{"compound": "ferroelectric o-phase (Pca21) ZrO₂ (001) layer between two grounded W (110) contacts", "system": "8 cation planes thick, bcc W strained to fit the film, abrupt single-domain model, polarization counted from cubic fluorite, with 1/2 O added and 1/2 H added for each outermost cation at its top interface, polarized toward the top interface", "method": "PBEsol with a finer k-mesh on r²SCAN+rVV10 geometries", "remark": "the same calculation in HSE06 missed its lab check", "electron Schottky barrier height with polarization pointing away from the interface [eV]": 1.29, "n-type Schottky barrier with polarisation pointing towards the interface [eV]": 1.11, "Φ_p (P pointing away from the interface) [eV]": 2.57, "hole Schottky barrier height with polarization pointing toward the interface [eV]": 2.75}
{"compound": "a shorted capacitor of polar (Pca21) Hf0.5Zr0.5O2 (001) between Hf-ended HfN(111) electrodes", "system": "8 cation planes thick, ordered alloy, rock-salt HfN strained to fit the film, abrupt single-domain model, polarization counted from cubic fluorite", "method": "HSE06 band edges on the r²SCAN+rVV10 line-up", "remark": "this method missed its lab check; the electrode is strained by up to 5.3%; the film became distorted at an interface", "n-type Schottky barrier with polarisation pointing towards the interface [eV]": 0.83}
{"compound": "wurtzite Al₀.₇₅Y₀.₂₅N(0001) sandwiched between short-circuited Zr(0001) electrodes", "system": "8 cation planes thick, ordered alloy with zigzag chains of the rarer cation, hcp Zr strained to fit the film, single domain", "method": "PBEsol with a finer k-mesh on r²SCAN+rVV10 geometries", "remark": "the same calculation in HSE06 missed its lab check; an interface reacted; a band edge is near the Fermi level in r2SCAN+rVV10, so carriers may spill into the film", "electron Schottky barrier height with polarization pointing away from the interface [eV]": -0.01, "n-type Schottky barrier with polarisation pointing towards the interface [eV]": 1.11, "Φ_p (P pointing away from the interface) [eV]": 2.73, "hole Schottky barrier height with polarization pointing toward the interface [eV]": 1.61}
{"compound": "ferroelectric o-phase (Pca21) HfO₂ (111) layer between two grounded Re (0001) contacts", "system": "6 cation planes thick, hcp Re strained to fit the film, abrupt single-domain model, polarization counted from cubic fluorite", "method": "LDA on r²SCAN+rVV10 geometries", "remark": "the same calculation in HSE06 missed its lab check", "electron Schottky barrier height with polarization pointing away from the interface [eV]": 1.57, "n-type Schottky barrier with polarisation pointing towards the interface [eV]": 1.74, "Φ_p (P pointing away from the interface) [eV]": 2.70, "hole Schottky barrier height with polarization pointing toward the interface [eV]": 2.53}
{"compound": "wurtzite AlN(0001) sandwiched between short-circuited Ru(0001) electrodes", "system": "8 cation planes thick, hcp Ru strained to fit the film, abrupt single-domain model, with 1/3 H added for each outermost cation at its top interface, polarized away from the top interface", "method": "PBEsol on r²SCAN+rVV10 geometries", "remark": "the same calculation in HSE06 missed its lab check; sensitive to the k-mesh", "electron Schottky barrier height with polarization pointing away from the interface [eV]": 2.57, "n-type Schottky barrier with polarisation pointing towards the interface [eV]": 2.72, "Φ_p (P pointing away from the interface) [eV]": 1.66, "hole Schottky barrier height with polarization pointing toward the interface [eV]": 1.51}
{"compound": "short-circuited metal-insulator-metal stack of Ir(110), monoclinic P21/c HfO₂(001) and Ir(110)", "system": "8 cation planes thick, clamped to the polar phase's lattice, twofold axis a along the polar phase's long axis, fcc Ir strained to fit the film, abrupt single-domain model", "method": "PBEsol with a finer k-mesh on r²SCAN+rVV10 geometries", "remark": "the same calculation in HSE06 missed its lab check", "conduction band offset from the electrode Fermi level, mean of both interfaces [eV]": 1.77, "mean VBO of the two electrode interfaces (E_F − E_V) [eV]": 2.29}
{"compound": "tetragonal P4mm KNbO₃(001) slab between two TiN(001) contacts held at the same potential", "system": "17 cation planes thick, ending in KO, rock-salt TiN strained to fit the film, started as one domain, polarity named as it started", "method": "PBEsol with a finer k-mesh on r²SCAN+rVV10 geometries", "remark": "the same calculation in HSE06 missed its lab check; the electrode is strained by up to 6.0%; the film split into two opposed domains, so its polarization and field are only means; carriers spilled into the film in r2SCAN+rVV10, so barriers and fields reflect a pinned band edge, not the interface; rough, as the potential in the film isn't linear", "electron Schottky barrier height with polarization pointing away from the interface [eV]": -0.43, "n-type Schottky barrier with polarisation pointing towards the interface [eV]": -0.46, "Φ_p (P pointing away from the interface) [eV]": 1.95, "hole Schottky barrier height with polarization pointing toward the interface [eV]": 1.98}
{"compound": "short-circuited Rh(111)/Hf₀.₅Zr₀.₅O₂(111)/Rh(111) capacitor with the film in the ferroelectric Pca2_1 phase", "system": "6 cation planes thick, ordered alloy, fcc Rh strained to fit the film, abrupt single-domain model, polarization counted from cubic fluorite, with 1/2 O added for each outermost cation at its top interface, polarized away from the top interface", "method": "PBEsol with a finer k-mesh on r²SCAN+rVV10 geometries", "remark": "the same calculation in HSE06 missed its lab check", "electron Schottky barrier height with polarization pointing away from the interface [eV]": 2.30, "n-type Schottky barrier with polarisation pointing towards the interface [eV]": 1.94, "Φ_p (P pointing away from the interface) [eV]": 1.70, "hole Schottky barrier height with polarization pointing toward the interface [eV]": 2.06}
{"compound": "a shorted capacitor of wurtzite Al0.86B0.14N (0001) between N-ended TiN(111) electrodes", "system": "8 cation planes thick, ordered alloy with zigzag chains of the rarer cation, rock-salt TiN strained to fit the film, single domain", "method": "RPBE on r²SCAN+rVV10 geometries", "remark": "the same calculation in HSE06 missed its lab check; an electrode reconstructed; an interface reacted", "electron Schottky barrier height with polarization pointing away from the interface [eV]": 3.25, "n-type Schottky barrier with polarisation pointing towards the interface [eV]": 3.19, "Φ_p (P pointing away from the interface) [eV]": 1.31, "hole Schottky barrier height with polarization pointing toward the interface [eV]": 1.36}
{"compound": "a shorted capacitor of polar (Pca21) Hf0.5Zr0.5O2 (001) between O-ended IrO2(100) electrodes", "system": "8 cation planes thick, ordered alloy, rutile IrO2 strained to fit the film, abrupt single-domain model, polarization counted from cubic fluorite, with 1/2 O removed and 1/2 F added for each outermost cation at its top interface, polarized toward the top interface", "method": "HSE06 band edges on the r²SCAN+rVV10 line-up", "remark": "this method missed its lab check; an electrode reconstructed; the film became distorted at an interface", "electron Schottky barrier height with polarization pointing away from the interface [eV]": 4.10, "n-type Schottky barrier with polarisation pointing towards the interface [eV]": 2.34, "Φ_p (P pointing away from the interface) [eV]": 1.66, "hole Schottky barrier height with polarization pointing toward the interface [eV]": 3.42}
{"compound": "(0001)-oriented wurtzite Al₀.₆₇Sc₀.₃₃N between shorted (110)-oriented molybdenum electrodes", "system": "8 cation planes thick, ordered alloy with zigzag chains of the rarer cation, bcc Mo strained to fit the film, single domain, with Ga in place of all the outermost cations at its top interface, polarized away from the top interface", "method": "r²SCAN+rVV10", "remark": "the same calculation in HSE06 missed its lab check; an interface reacted", "electron Schottky barrier height with polarization pointing away from the interface [eV]": 0.65, "n-type Schottky barrier with polarisation pointing towards the interface [eV]": 1.49, "Φ_p (P pointing away from the interface) [eV]": 2.80, "hole Schottky barrier height with polarization pointing toward the interface [eV]": 1.96}
{"compound": "ferroelectric o-phase (Pca21) Hf₀.₅Zr₀.₅O₂ (111) layer between two grounded Ru (0001) contacts", "system": "6 cation planes thick, ordered alloy, hcp Ru strained to fit the film, abrupt single-domain model, polarization counted from cubic fluorite, with Nb in place of the metal of the electrode's first plane at its top interface, polarized toward the top interface", "method": "PBEsol on r²SCAN+rVV10 geometries", "remark": "the same calculation in HSE06 missed its lab check; the film became distorted at an interface", "electron Schottky barrier height with polarization pointing away from the interface [eV]": 1.50, "n-type Schottky barrier with polarisation pointing towards the interface [eV]": 1.02, "Φ_p (P pointing away from the interface) [eV]": 2.52, "hole Schottky barrier height with polarization pointing toward the interface [eV]": 3.01}
{"compound": "shorted MIM capacitor with a wurtzite GaN(0001) layer and LaNiO₃(001) electrodes (LaO termination)", "system": "8 cation planes thick, cubic perovskite LaNiO3 strained to fit the film, single domain", "method": "HSE06 band edges on the r²SCAN+rVV10 line-up", "remark": "this method missed its lab check; an electrode reconstructed; an interface reacted; in GaN, electron barriers came out too high and hole barriers too low", "electron Schottky barrier height with polarization pointing away from the interface [eV]": 1.89, "n-type Schottky barrier with polarisation pointing towards the interface [eV]": 0.97, "Φ_p (P pointing away from the interface) [eV]": 1.38, "hole Schottky barrier height with polarization pointing toward the interface [eV]": 2.30}
{"compound": "ferroelectric o-phase (Pca21) Hf₀.₅Zr₀.₅O₂ (001) layer between two grounded W (110) contacts", "system": "8 cation planes thick, ordered alloy, bcc W strained to fit the film, abrupt single-domain model, polarization counted from cubic fluorite, with Hf in place of all the outermost cations at its top interface, polarized away from the top interface", "method": "HSE06 band edges on the r²SCAN+rVV10 line-up", "remark": "this method missed its lab check", "electron Schottky barrier height with polarization pointing away from the interface [eV]": 1.92, "n-type Schottky barrier with polarisation pointing towards the interface [eV]": 2.48, "Φ_p (P pointing away from the interface) [eV]": 3.86, "hole Schottky barrier height with polarization pointing toward the interface [eV]": 3.30}
{"compound": "a shorted capacitor of tetragonal (P4mm) PbZr0.5Ti0.5O3 (001) between Cr(001) electrodes", "system": "16 cation planes thick, ending in (Zr,Ti)O2 below and PbO above, ordered alloy, bcc Cr strained to fit the film, abrupt single-domain model, polarized toward the top interface", "method": "PBEsol with a finer k-mesh on r²SCAN+rVV10 geometries", "remark": "the same calculation in HSE06 missed its lab check; sensitive to spin; a band edge may be pinned at the Fermi level", "electron Schottky barrier height with polarization pointing away from the interface [eV]": 0.36, "n-type Schottky barrier with polarisation pointing towards the interface [eV]": 0.26, "Φ_p (P pointing away from the interface) [eV]": 2.04, "hole Schottky barrier height with polarization pointing toward the interface [eV]": 2.13}
{"compound": "a shorted capacitor of wurtzite Al0.86B0.14N (0001) between V-ended VN(111) electrodes", "system": "8 cation planes thick, ordered alloy with zigzag chains of the rarer cation, rock-salt VN strained to fit the film, single domain", "method": "r²SCAN+rVV10", "remark": "the same calculation in HSE06 missed its lab check; an interface reacted; sensitive to spin", "electron Schottky barrier height with polarization pointing away from the interface [eV]": 2.16, "n-type Schottky barrier with polarisation pointing towards the interface [eV]": 2.44, "Φ_p (P pointing away from the interface) [eV]": 2.95, "hole Schottky barrier height with polarization pointing toward the interface [eV]": 2.67}